{"formula": "w-BN", "sg": "P63mc", "case": "+1% biaxial strain in the (10-10) plane", "xc": "non-SCC DFTB (tight binding)", "lowest q = 0 optical phonon frequency ν_opt (minus sign if imaginary) [cm-1]": 454.2}